{"formula": "GdHAt2", "sg": "#194", "xc": "r2SCAN+rVV10", "hole eff. mass (ab plane) [m_0]": 1.1, "mh* along c [m_0]": 0.96}